compound	case	theory	calculated band gap [eV]
BiSbSe3	sheet, -2% uniaxial strain along a shortest lattice vector	r²SCAN+D3(BJ)	0.9